r²SCAN predicts that an O atom (bonded to 3 In and 1 Zn; 3.36 Å from the defect) at interstitial H (charge +1; as a hydroxyl; nearest metals In at 2.6 Å, In at 2.6 Å, In at 2.7 Å, Ga at 2.8 Å and In at 3.0 Å) in amorphous In-Ga-Zn-O (In:Ga:Zn = 4:2:3) (remark: such values missed their lab check; a learned potential made the glass) has a ¹⁷O quadrupolar coupling constant C_Q of -2.47 MHz and a ηQ of 0.57.
rev-vdW-DF2//r²SCAN+rVV10 predicts that the etch step (*Ge)(*Si)SiF2 + HF(g) → (*Ge)SiF3 + *SiH (HF breaking the Si-Si back bond; once the site has reacted with 1 F2; Ge in place of one of the site's Si neighbours) on Si(100)(2×1) with two F atoms per dimer (one on each Si) (A_cell = 1.18 nm²) (remark: not checked against measurements) has an E_ads = E(surface + reactant) − E(surface) − E(reactant) of -0.29 eV and a product energy relative to the separated reactants of -1.12 eV.
r²SCAN predicts that Ta on Ti's site at the stacking fault on (001) in TiSi₂ (space group Fddd, No. 70) (1/4[110] shift, indexed in the cell with c > a > b) (remark: not checked against measurements) has an E_seg at the site nearest the fault plane, negative for binding of -0.057 eV.
PBEsol gives Y3AlC (space group Pm-3m) (r2SCAN structure) (remark: its Fermi surface is small, so slight doping could change this greatly) a ρ₀ × λ, isotropic constant electron mean free path of 211 ×10⁻¹⁶ Ω m².
r²SCAN gives a free-standing 3.07 nm thick (111) film of Al₃Sc (space group Pm-3m, No. 221) (thickness: 13 atomic layers, adsorbate: H (ordered, top side only), coverage: 3.5 atoms/nm²) (remark: this method missed its lab check on elements' work functions) a (Φ_top + Φ_bottom)/2 of 4.27 eV.
r²SCAN + Boltzmann transport with a constant mean free path predicts that MgZn2-type CaCd₂ (after r2SCAN structural relaxation) (remark: not checked against measurements) has an orbital MR (B ⊥ I, Bλ = 100 T nm, three-axis average) of 4.4 %, an orbital MR (B ⊥ I, Bλ = 1000 T nm, three-axis average) of 81 %, a three-axis-averaged longitudinal orbital magnetoresistance at Bλ = 100 T·nm of 1.8 % and a three-axis-averaged longitudinal orbital magnetoresistance at Bλ = 1000 T·nm of 22 %.
r²SCAN gives Al₀.₈₃Sc₀.₁₇N (wurtzite), In content 2.08% of cation sites (fully relaxed, single Al₃₉Sc₈InN₄₈ SQS) a clamped static relative permittivity perpendicular to the c axis of 8.73 and a static k value along c at fixed strain of 10.88.
LDA gives anatase TiO2 with 2 Ba for Ti and 2 O vacancies in 8 formula units (lowest arrangement found, stress-free, space group P-1, the ideal anatase cell's axes a ≤ b, single domain at 0 K and fixed strain) (remark: the same calculation in r2SCAN+rVV10 missed its lab check; the anatase cell is probably only metastable) a ⟨εs⟩ of 15.4, a static dielectric constant along a of 17.1, a static permittivity in the b direction of 12.8 and a zero-frequency relative permittivity for E ∥ c of 16.3.
harmonic free energies on optB88-vdW//rev-vdW-DF2 gives an adlayer of atomic N on Co(0001) (0.85 nm² cell) (remark: not checked against measurements; rough, and ignores reactions) an equilibrium coverage at 200 °C and 10 Pa N₂ of 0.0 per nm², an equilibrium coverage at 300 °C and 10 Pa N₂ of 0.0 per nm² and an equilibrium coverage at 400 °C and 10 Pa N₂ of 0.0 per nm².
harmonic transition-state theory on rev-vdW-DF2 gives H₂(ads) + I(ads) → HI(ads) + H(ads) on Al-terminated Al₃Ti(110) (remark: this method missed its lab check on barriers) a log10 of the forward rate coefficient in s⁻¹ per surface site at 200 °C, for unit coverages of the reactants of -4.9, a log10 of the forward rate coefficient in s⁻¹ per surface site at 300 °C, for unit coverages of the reactants of -2.4, a log10 of the forward rate coefficient in s⁻¹ per surface site at 400 °C, for unit coverages of the reactants of -0.6 and a log₁₀(k_−1/s⁻¹), reverse step, per site with θ = 1 for each reacting adsorbate, T = 300 °C of 10.6.
HSE06 ΔSCF on r²SCAN+rVV10 geometries predicts that a surface Al atom (bonded to 3 O and F, and to Cl of the adsorbate; 3.0 Å below the adsorbate-free surface's top heavy atom) beside reacted HfCl4 (split into Cl3Hf (on F and O) and Cl (on Al)) on non-crystalline Al₂O₃ carrying 7.2 fluorine atoms per nm² of surface (coverage = 0.90/nm2) (remark: its lab check passed, but had no case like this; one small patch, and a learned potential made the glass; the surface is metastable, as it has a lower form; its calibration, in a metal, may not carry over; other products may be lower) has an Al 2p3/2 core ionization energy (relative to the vacuum level of the surface with no adsorbate, calibrated using one experimental peak) of 81.04 eV.
r²SCAN predicts that As substituting for Si at the coincidence interface of Si-terminated CoSi2(111) with Ru(0001) (substituting for Si 2.5 Å from the interface plane, one solute atom per 0.86 nm², matched at 7:13 surface cells, rotated by 5.2°, Ru strained by 2% and 2%) (remark: not checked against measurements; an idealized interface, with no sites tried inside the Ru) has a solute binding energy relative to a substitutional site in bulk CoSi₂, negative if bound of 0.19 eV.
r²SCAN predicts that O interstitial migration in Ti₂N (space group P4₂/mnm, No. 136) (O at the maximum of the energy profile for [001] diffusion, neighboring 4 Ti) has a shortest O-Ti interatomic distance of 2.00 Å, a distance from O to the nearest ideal Ti lattice site of 1.93 Å and an O hop length of 1.51 Å.
RPBE + transition-state theory with r²SCAN vibrations gives Si on Ti's site paired with one Ti vacancy in Ti₅Si₃ (space group P6₃/mcm, No. 193) (remark: the same calculation in r2SCAN missed its lab check on diffusion in compounds; a lower path may exist; uses lower magnetic states in which it wasn't relaxed) a log10 of the defect diffusion coefficient along the c axis in cm²/s at 300 °C of -16.7.
r²SCAN + T-matrix and Boltzmann transport gives a P_B center in cubic BAs (space group F-43m, No. 216) (+2 charge state, 1 × 10²⁰ defects per cm³, excluding phonon scattering by free carriers) (remark: this method missed its lab check on dopants that give free carriers) a mode-averaged phonon-defect scattering rate at 1.5 THz with only the interatomic force constants (IFCs) perturbed of 0.045 ns⁻¹, a mode-averaged phonon-defect scattering rate at 2 THz with only the interatomic force constants (IFCs) perturbed of 0.17 ns⁻¹, a mode-averaged phonon-defect scattering rate at 3 THz with only the interatomic force constants (IFCs) perturbed of 1.4 ns⁻¹, a mode-averaged phonon-defect scattering rate at 4 THz with only the interatomic force constants (IFCs) perturbed of 13 ns⁻¹, a mode-averaged phonon-defect scattering rate at 6 THz with only the interatomic force constants (IFCs) perturbed of 35 ns⁻¹ and a mode-averaged phonon-defect scattering rate at 8 THz with only the interatomic force constants (IFCs) perturbed of 14 ns⁻¹.
r²SCAN+rVV10 gives sphalerite-type Al₀.₇₅Sc₀.₂₅N with Lu occupying 2.08% of the cation sublattice (fully relaxed, single Al₃₅Sc₁₂LuN₄₈ SQS) a N effective coordination number of 3.8 and an average bond length of N of 1.939 Å.